compound  symmetry  system  method  remark  result
the reaction Ni(dmap)2* → Ni(dmap)* + dmap* on Ni/Si-terminated NiSi(111) precovered with 2.6 Si per nm²  -  1.54 nm² cell, dmap: 1-dimethylamino-2-propoxide  harmonic transition-state theory on optB88-vdW//rev-vdW-DF2  the same calculation in rev-vdW-DF2 missed its lab check on clean surfaces' barriers; the path may rise further; only an estimate, as no saddle converged; may be too fast, as any rise to the separated fragments isn't counted  log10 of the forward rate constant in s⁻¹ (200 °C) 10.8; log10 of the forward rate constant in s⁻¹ (300 °C) 11.1; log10 of the forward rate constant in s⁻¹ (400 °C) 11.2; log10 of the reaction probability per collision from the gas (300 °C) 0.0
wurtzite AlN  P63mc  C on N's site next to Mg on Al's site, charge +1, spin 1/2, about C1 symmetry, nucleus: Mg with 3 N at 1.99 to 2.05 Å and 1 C at 2.37 Å, part of the defect, 2.37 Å from the atom with the most spin  r2SCAN on HSE06 geometries  this charge is never the stable one  quadrupole coupling eQVzz/h of ²⁵Mg 16.0 MHz; net spin on the atom (in its Voronoi cell) 0.040 electrons
amorphous In-Zn mixed oxide with a molar In-to-Zn ratio of 1:5  -  O atom (bonded to 4 Zn; 2.91 Å from the defect) at interstitial H (charge -1; as H on metal; nearest metals Zn at 1.7 Å, In at 1.9 Å, In at 2.8 Å, Zn at 2.8 Å and Zn at 2.9 Å)  LAK on r2SCAN geometries  such values missed their lab check; a learned potential made the glass; usually not the lowest form at this charge  quadrupole coupling C_Q of ¹⁷O 2.33 MHz
4H-CSi  -  C-on-Si antisite defect neighboring a F dopant on a C site, 4H polytype, charge +2, spin 1/2, on the hexagonal site of Si and the quasi-cubic site of C, about Cs symmetry, nucleus: C with 1 C at 1.56 Å and 3 Si at 1.92 to 1.94 Å, 1.56 Å from the atom with the most spin, mean of 2 alike  r2SCAN on HSE06 geometries  in a test radical the isotropic part was over 25% off the all-electron value  isotropic ¹³C hyperfine coupling a -18.9 MHz; axial ¹³C hyperfine coupling b (A∥ = a + 2b) 1.58 MHz
bixbyite In₂O₃  Ia-3, no. 206  Na dopant on an In site, charge -2, S6 symmetry, atom: the defect's Na, with 6 O as neighbours  r²SCAN  -  on-site force constant (stiffest axis, with all other atoms held) 5.92 eV/Å²; on-site force constant (middle axis, with all other atoms held) 5.91 eV/Å²; on-site force constant (softest axis, with all other atoms held) 3.10 eV/Å²
bare Ru(0001)  -  band of the umbrella of CH3 bonded to three Ru (one mode per cell) at the reacting site before the step Me* → CH2* + H* (earlier: Me is adsorbed alone), 1.0 nm² cell  GGA-PBEsol  such values missed their lab check in r2SCAN+rVV10  harmonic wavenumber 1145 cm-1
amorphous Si₅₂N₅₆H₁₆ (a model of Si-rich SiN:H at 13 at.% H concentration)  -  reaction Si-Si + HCl → Si-Cl + H-Si of one molecule with one Si-Si bond, single Si–Si bond (2.43 Å) chosen for a low TS energy, attacked Si with 3 N and 1 Si neighbours, leaving Si with 1 H, 2 N and 1 Si neighbours at angles of 106°, 110° and 117° to the bond  r2SCAN+rVV10  not checked against measurements; the glass is a bond-switching model  energy of the molecule beside the bond before it reacts (relative to the free gas and the empty glass) -0.46 eV
a Ga dangling bond (backed by three N) with added SH near the interface of Al2O3 on Al0.25Ga0.75N(0001)  -  0.8 Å into the Al0.25Ga0.75N from interface 1, the Ga face, (0001), of Al0.25Ga0.75N against Al2O3  HSE  one site in one model; a lower structure may be missing; the passivant also bonds to other atoms; the passivant doesn't stay bonded at the defect; the defect moves or rebonds away from this site; a nearby site is lower; a lower state of another sort isn't counted; its depth differs with its charge; this method missed its lab check  transition level above valence band of Al0.25Ga0.75N (+1/0) 1.47 eV
the aqueous cleavage of the Si-C bond of SiF3-CH2Cl (a cluster model of a low-k film, as made or after a plasma) by OH⁻  -  3 further explicit waters, etchant at 1 mol/L, associative path  r2SCAN-D4/SMD//B3LYP-D4  this method missed its lab check  Gibbs energy of the reactant complex relative to the separated reactants (25 °C) 28.7 kJ/mol; Gibbs energy of the first intermediate relative to the separated reactants (adduct, 25 °C) -64.6 kJ/mol; Gibbs energy of the second transition state relative to the separated reactants (Si-O forms, 25 °C) -35.3 kJ/mol; Gibbs energy of the second intermediate relative to the separated reactants (adduct, 25 °C) -39.7 kJ/mol; Gibbs energy of the third transition state relative to the separated reactants (Si-C breaks and H transfer, 25 °C) 47.0 kJ/mol; Gibbs energy of the product complex relative to the separated reactants (25 °C) -169.6 kJ/mol
the first transition state in the aqueous cleavage of the Si-O bond of SiF3-OSn(OH)3 (a cluster model of a silicate of Sn) by OH⁻  -  3 further explicit waters, etchant at 1 mol/L, associative path; at this point: Si-O forms and H transfer  ωB97M-V/SMD//B3LYP-D4  -  Si-O Wiberg bond order (bond to the leaving group) 0.84; intrinsic atomic orbital charge on the central Si 2.00 e; intrinsic atomic orbital charge on the leaving O -1.07 e; Si-O Wiberg bond order (forming bond) 0.39
the reaction 3 Al(CH3CH(CH2)CH3)3(g) + Zr(N(CH3)2)3Cp(g) → ZrAl3(s) + 7/6 CH3CH(CH3)CH3(g) + 47/6 CH3C(CH2)CH3(g) + 3 CH3NCH2(g) + 5/3 CH3CCH(g) + 4 H2(g)  -  -  r2SCAN+rVV10//rev-vdW-DF2  this method missed its lab check, putting depositions too far uphill  electronic reaction energy 11.96 eV; reaction free energy with each gas at 1 bar (200 °C) 0.64 eV; reaction free energy with each gas at 1 bar (300 °C) -1.41 eV; reaction free energy with each gas at 1 bar (400 °C) -3.45 eV
aqueous [Ru(SO4)(OH)(H2O)4]⁻  -  octahedral, singlet, ligand bound by 1 sulfuryl O; ligand, in any protonation state: sulfate  B3LYP-D4/C-PCM with 12 explicit outer waters  -  mean bond length from Ru to the ligand's sulfuryl O 2.139 Å; mean bond length from Ru to hydroxide 2.116 Å; mean bond length from Ru to water 2.168 Å; number of hydrogen bonds donated to the outer waters 7; number of hydrogen bonds accepted from the outer waters 9
the reaction Ti(N(CH3)2)2Cl* → Ti(N(CH3)2)Cl* + N(CH3)2* on N/Ti-terminated TiN(100)  -  -  harmonic transition-state theory on rev-vdW-DF2  this method missed its lab check on barriers  log10 of the forward rate constant in s⁻¹ (200 °C) -3.2; log10 of the forward rate constant in s⁻¹ (300 °C) -0.3; log10 of the forward rate constant in s⁻¹ (400 °C) 1.7; log10 of the backward rate constant in s⁻¹ (300 °C, per site at unit coverages) 6.0
bare amorphous Al2O3  -  etch step SF4(g) → F (on 1 Al) + SF3 (on 1 O) (SF4 breaking its S-F bond), 1.11 nm² cell  r2SCAN+rVV10  one patch of a glass that a learned potential made  highest occupied level of the slab (before the step, relative to vacuum) -7.20 eV; lowest unoccupied level of the slab (before the step, relative to vacuum) -2.90 eV; change in the cell's outward dipole (with the products adsorbed, from the surface before the step) -0.11 e Å
α-cristobalite SiO2(101) with 4.9 OCH3 per nm²  -  O atom (in HO2; bonded to O, and to C of the surface) of reacted O2 (turned into HO2 (with H from the slab, on C)), coverage 0.61 per nm²  r2SCAN ΔSCF on r2SCAN+rVV10 geometries  its lab check passed, but had no case like this; other products may be lower  initial-state part of the O 1s shift (relative to the substrate's own line) 1.77 eV
NV  P-6m2, no. 187  Zn dopant on a vanadium site  RPBE on r2SCAN geometries  not checked against measurements; a structure wasn't relaxed in its final electronic state  solution energy (against bulk Zn and bulk V) 4.59 eV
As-vacancy defect near the interface between HfO₂ and GaAs(110)  -  interface 1 (HfO₂ on the upper (110) face of GaAs), 7.1 Å into GaAs, bonded to 4 Ga  HSE  one site in one model  net spin moment (charge state +3) 0.00 μB; shortest distance across the vacancy, Ga-Ga (charge state +3) 4.80 Å
AlZr₃  Pm-3m, no. 221  O interstitial neighboring a Zr vacancy defect  r²SCAN  not checked against measurements  formation energy relative to that of O's most stable site (extreme Zr-rich limit, where a native defect costs no energy) 1.92 eV; formation energy relative to that of O's most stable site (extreme Al-rich limit, where a native defect costs no energy) 1.49 eV; formation energy relative to that of O's most stable site (chemical potentials midway between their two extremes) 1.70 eV
rhombohedral Bi2Se3  R-3m  Zn on Bi's site  HSE06 + a hydrogenic model with r2SCAN's band mass  spin-orbit coupling matters here, and is left out; this method missed its lab check  transition level above valence band (0/-1) 0.00 eV; transition level below conduction band (0/-1) 0.84 eV
a-In–Ga–Zn–O with cation ratio In:Ga:Zn = 1:4:1  -  In atom (bonded to 5 O; 3.09 Å from the defect) at interstitial H (charge -1; as H on metal; nearest metals Ga at 1.6 Å, Zn at 1.8 Å, Ga at 2.8 Å, Ga at 2.9 Å and In at 3.1 Å)  HSE06 on r2SCAN geometries  such values missed their lab check, which had only other elements; a learned potential made the glass; usually not the lowest form at this charge; includes a lasting rearrangement of the glass; the sign means little, as η is near 1  quadrupole coupling C_Q of ¹¹⁵In -138 MHz
InAlP₂ (P-4m2) doped with beryllium to 6.8×10²⁰ cm⁻³ (6.25% of the indium sites)  -  neutral dopants arranged periodically in an ordered alloy, fixed undoped r2SCAN cell, without spin-orbit interaction  r²SCAN  not checked against measurements  Fermi level below the valence band edge (undoped host with as many holes in rigid bands) 0.213 eV; density of states at the Fermi level (undoped host with as many holes in rigid bands) 6.8e+21 per eV per cm³
a-In–Ga–Zn–O with cation ratio In:Ga:Zn = 4:1:1  -  O atom (bonded to 2 In and 1 Ga; 2.63 Å from the defect) at an O vacancy holding two H (charge +2; as one H on metal and a hydroxyl; the missing O was bonded to 3 In; nearest metals In at 2.1 Å, In at 2.1 Å, In at 2.2 Å, In at 3.0 Å and In at 3.5 Å)  HSE06 on r2SCAN geometries  such values missed their lab check; a learned potential made the glass; the structure isn't a minimum in HSE06  quadrupole coupling C_Q of ¹⁷O 6.32 MHz
amorphous W54N36O10  -  melt-quenched  GGA-PBEsol  a learned potential made the glass  density 14.1 g/cm³
aqueous-phase complexation reaction Ta(C₅H₇O₂)(OH)₄ + C₅H₈O₂ ⇌ TaO(C₅H₇O₂)₂(OH) + 2 H₂O  -  ligand, in any protonation state: acetylacetonate  LC-ωPBE-D3(BJ)/SMD//B3LYP-D4 with no outer waters  not checked against measurements, and ωB97M-V/SMD's mean absolute error on binding constants is 9.3 log units  log10 of the equilibrium constant at 25 °C 0.0
pristine MgO(100)  -  C atom (bonded to 3 H and N; one of 4 alike) of intact adsorbed SiMe2(NMe2)2, surface concentration Γ = 0.71 nm⁻²  r2SCAN+rVV10  -  shortest bond length C-H 1.09 Å; longest bond length C-H 1.10 Å; bond length C-N 1.48 Å; height above the adsorbate-free surface's top heavy atom 2.9 Å
Ca at the Σ3 (112)[1-10] symmetric tilt grain boundary in bcc Mo  -  substituting on the most open Mo site, one solute atom per 0.73 nm²  r²SCAN  this method missed its lab check  segregation energy from a substitutional site in bulk Mo (negative if bound) -0.15 eV
Cu(iPr-amd) adsorbed on Al/Cu-terminated θ-CuAl2(101)  -  iPr-amd: N,N'-diisopropylacetamidinate  r2SCAN+rVV10//rev-vdW-DF2  the same calculation in rev-vdW-DF2 missed its lab check  adsorption energy (negative if bound) -5.14 eV; formation energy (against Cu(s), CH4(g), NH3(g) and H2(g)) 5.75 eV
aqueous-phase conversion of [Ce(C₄H₄O₆)(H₂O)₆]⁺ to [Ce(C₄H₄O₆)(OH)(H₂O)₅] with release of H⁺  -  ligand, in any protonation state: L-tartrate  ωB97M-V/C-PCM//B3LYP-D4 with no outer waters and a literature proton hydration energy  the same calculation in ωB97M-V/SMD missed its lab check  pKa at 25 °C 7.8
amorphous In-Ga mixed oxide with a molar In-to-Ga ratio of 2:1  -  Ga atom (bonded to 5 O; 3.75 Å from the defect) at an O vacancy holding one H (charge +1; as H on metal; the missing O was bonded to 4 In; nearest metals In at 2.2 Å, In at 2.2 Å, In at 2.4 Å, In at 2.6 Å and In at 3.6 Å)  r²SCAN  not checked against measurements; a learned potential made the glass; without the cell's charged background, about 0.2 eV higher per unit of positive charge; with the core hole its sign may differ  initial-state Ga 1s binding-energy shift (relative to its element's mean in the defect-free film) -0.49 eV; initial-state Ga 1s binding-energy shift (relative to the same atom without the defect) 0.06 eV
amorphous InGaZnO4 (cooled at 3 K/ps)  -  O atom (neighbours Ga at 1.93 Å (which has 5 O), Ga at 1.99 Å (5 O), In at 2.26 Å (6 O), In at 2.27 Å (6 O); 1.67 Å from the defect) at an O vacancy (charge +2; the missing O was bonded to 3 Ga; nearest metals Ga at 1.6 Å, Ga at 2.1 Å, Ga at 2.7 Å, Ga at 2.7 Å and In at 3.2 Å)  LAK ΔSCF on r2SCAN geometries  not checked against measurements; a learned potential made the glass; includes a lasting rearrangement of the glass; without the cell's charged background, about 0.2 eV higher per unit of positive charge  core-level O 1s binding-energy shift (relative to its element's mean in the defect-free film) 0.01 eV
ordered Hf₀.₅Zr₀.₅O₂  Pc, no. 7  Al dopant on a Hf site neighboring a F dopant on an O site, polar orthorhombic phase, Hf and Zr in alternate (001) planes, charge +1, spin 1/2, on the O site with 2 Hf and 1 Zr at a mean 2.11 Å, about C1 symmetry, nucleus: F with 1 Hf at 2.08 Å and 1 Zr at 2.21 Å, part of the defect, 2.61 Å from the atom with the most spin  r2SCAN on HSE06 geometries  a lower, rearranged state exists; in a test radical the isotropic part was over 25% off the all-electron value  isotropic ¹⁹F hyperfine coupling a 1.38 MHz; axial ¹⁹F hyperfine coupling b (A∥ = a + 2b) 13.7 MHz
pristine (10-10) facet of hexagonal wurtzite ZnO  -  etch step *OH + *OH → *O + H2O(g) (H2O forming from OH and a neighbouring OH; once the site has reacted with 2 HBr), cell area 1.34 nm²  HSE06-D3(BJ)//r2SCAN+rVV10  -  calculated gap of the thin slab with its surface states (at the transition state) 2.50 eV; calculated gap of the thin slab with its surface states (after the step, with any gaseous product gone) 2.54 eV; highest occupied level of the slab (after the step, with any gaseous product gone, relative to vacuum) -7.01 eV; lowest unoccupied level of the slab (after the step, with any gaseous product gone, relative to vacuum) -4.47 eV